First-principles data

When the reaction [C4H9S]* + MoO2Br2 → Br* + [C4H9S]MoO2Br* at a full inhibitor layer of butanethiol (bound by BuSH → C4H9S* + ½ H2; 5.6 per nm²), less one molecule per cell, on bare TiN(100) surface (1.78 nm² cell, gas at 10 Pa) is calculated with transition-state theory on optB88-vdW//r2SCAN+rVV10 (remark: not checked against measurements; a higher saddle may lie on the way; from a constrained structure, not a true saddle; in the adsorbed product the ligand only bridges to the surface; its electronic state is in doubt; other bonds change too; the product can fall back, so it assumes a further step that takes 1 s; the reference layer relaxed to a lower form; the top is only an upper limit; the top may be a constrained point on the way into the layer; the top of the way in, as none of the reaction's own was located; with estimated vibrations), the log10 of the net turnover frequency in s⁻¹ at 250 °C, neglecting competing reactions is -3.7 and the log10 of the net turnover frequency in s⁻¹ at 400 °C, neglecting competing reactions is -3.3.
When the reaction CHO2* + H2 → HCOOH + H* at a full inhibitor layer of HCOOH (bound by HCOOH → CHO2* + ½ H2; 7.4 per nm²) on W(110) (clean surface) (1.48 nm² cell) is calculated with r2SCAN+rVV10 (remark: this method missed its lab check on layers' densities and losses; a higher saddle may lie on the way), the Ea from the adsorbed state is 0.96 eV and the saddle-point energy relative to the isolated reactants is 0.86 eV.
When the reaction [CHO2]* + HfCl4 → Cl* + [CHO2]HfCl3* at a full inhibitor layer of HCOOH (bound by HCOOH + OH* → CHO2* + H2O; 6.7 per nm²) on amorphous HfO2 with 6.7 OH per nm² (1.19 nm² cell, gas at 10 Pa) is calculated with transition-state theory on optB88-vdW//r2SCAN+rVV10 (remark: not checked against measurements; from a constrained structure, not a true saddle; in the adsorbed product the ligand only bridges to the surface; no saddle was found; one patch of a glass that a learned potential made; the product can fall back, so it assumes a further step that takes 1 s; with estimated vibrations), the log10 of the net turnover frequency in s⁻¹ at 150 °C, neglecting competing reactions is -1.3, the log10 of the net turnover frequency in s⁻¹ at 250 °C, neglecting competing reactions is -3.6 and the log10 of the net turnover frequency in s⁻¹ at 350 °C, neglecting competing reactions is -5.2.
We ran transition-state theory on optB88-vdW//r2SCAN+rVV10 on the reaction C6H6O3P* + H* → PhPO3H2 at a full inhibitor layer of phenylphosphonic acid (bound by PhPO3H2 + OH* → PC6H6O3* + H2O; 3.4 per nm²) on amorphous SiO2 with 4.1×10¹⁴ OH/cm² (1.45 nm² cell) (remark: r2SCAN+rVV10 missed its lab check on layers' densities and losses; one patch of a glass that a learned potential made; the saddle may be that of another motion; the slab has a lower form) and found that its forward Arrhenius activation energy at 250 °C is 2.31 eV, its common logarithm of the forward-reaction rate coefficient in s⁻¹ at 250 °C is -7.4 and its decadic logarithm of the reverse reaction rate constant, k in s⁻¹, at 250 °C is 10.7.